DFT results

Si(nPr)Cl3 adsorbed on bare Mo(110) (associative (non-dissociative) adsorption at 0.89 nm⁻²) was studied in r2SCAN+rVV10 (remark: at best metastable, as a reacted form is lower in r2SCAN+rVV10), where its closest bonding distance of adsorbate Cl to surface Mo equals 2.71 Å and its largest change in Si–Cl bond distance upon adsorption equals 0.038 Å.